* Al5N2PAs2 (R3m), at 2 GPa: PET-OMAD-S+D3(BJ) (machine-learned potential) volume 16.1 Å³/atom
* Hf2ZrS4Te2 (P3m1): optB88-vdW volume 25.2 Å³/atom
* Y2Ir2Cd (Immm): PBEsol volume 20.8 Å³/atom
* BaAgAl3 (I4mm): PBEsol volume 22.8 Å³/atom
* Ti3Ni2PdGe3 (Amm2): LDA volume 13.8 Å³/atom
* Ba2H2O2ClBr (P3m1): r2SCAN volume 22.9 Å³/atom
* MgGeP2 (I-42d), +2.4% strain applied along the [001] axis: LDA volume 21.6 Å³/atom
* chalcopyrite ZnSiP2 (I-42d): PBEsol volume 18.7 Å³/atom